rhombohedral ordered ZnS₀.₂₅Te₀.₇₅ (R3m, no. 160) by r2SCAN meta-GGA → formation energy from the elements -0.61 eV atom⁻¹
rhombohedral Al₄Y₂InN₇ (R3m, no. 160) by DFT (PBEsol) → formation energy from the elements -1.12 eV atom⁻¹